Computed values

Task: estimate the HSE06 result for the beryllium–vacancy pair (Be_C–V_C) in cubic diamond (carbon) (charge -1, spin 1/2, about Cs symmetry, nucleus: C with 4 C at 1.54 to 1.55 Å, 2.45 Å from the atom with the most spin).
Answer: isotropic ¹³C hyperfine coupling a 26.6 MHz, axial ¹³C hyperfine coupling b (A∥ = a + 2b) 3.95 MHz, net spin on the atom (in its Voronoi cell) 0.030 electrons, net s spin on the atom (in its PAW sphere) 0.004 electrons and net p spin on the atom (in its PAW sphere) 0.019 electrons